{"compound": "yttrium orthoniobate (YNbO4)", "space_group": "P-4m2", "method": "DFT-PBEsol", "frequency of the lowest Γ-point optical mode (negative values denote imaginary frequencies) [cm^-1]": -191.7, "average ε∞": 6.691, "orientationally averaged refractive index in the long-wavelength limit": 2.587, "optical birefringence (extraordinary minus ordinary)": -0.392}
{"compound": "wurtzite SiGe", "space_group": "P63mc", "system": "-3.6% uniaxial strain along [0001]", "method": "DFT (LDA)", "frequency of the lowest Γ-point optical mode (negative values denote imaginary frequencies) [cm^-1]": 57.04}